First-principles data

Calculations on a (100)-oriented tetragonal Sc2PdSi2 surface [P4/mbm, no. 127] (6.3 Å film) with TM (remark: doubtful: it includes the strain energy of another functional's geometry) yield a surface energy σ of 2.0 J/m².

With r2SCAN+SOC, we obtain for the (0001) surface of Rh2Au3Zn4 [P-3m1] (8.2 Å film) (remark: doubtful: it includes the strain energy of another functional's geometry) a surface energy σ of 1.2 J/m².

With SCAN+rVV10, we obtain for a (0001)-oriented hexagonal Ni3Fe surface [P6_3/mmc, no. 194] (4.0 Å film) (remark: doubtful: it includes the strain energy of another functional's geometry) a surface energy σ of 2.4 J/m².

Calculations on a (110)-oriented orthorhombic VSnS4 surface [Imma, no. 74] (4.9 Å film) with HSEsol (remark: doubtful: it includes the strain energy of another functional's geometry) yield a surface energy σ of 0.3 J/m².

Calculations on a (100)-oriented tetragonal BaZrN2 surface [P4/nmm, no. 129] (4.1 Å film) with DFT-r2SCAN yield a surface energy σ of 0.9 J/m².

Calculations on the (110) surface of Ti3Ni5 [P4/mmm] (6.5 Å film) with r2SCAN+rVV10 yield a surface energy σ of 2.3 J/m².

With DFT-HSE06, we obtain for the (11-20) surface of UPt [R-3m] (7.1 Å film) (remark: doubtful: it includes the strain energy of another functional's geometry) a surface energy σ of 1.1 J/m².

With r2SCAN+D3(BJ)+SOC, we obtain for a (100)-oriented tetragonal Ti3Bi surface [I4/mcm, no. 140] (10.7 Å film) (remark: doubtful: it includes the strain energy of another functional's geometry) a surface energy σ of 1.5 J/m².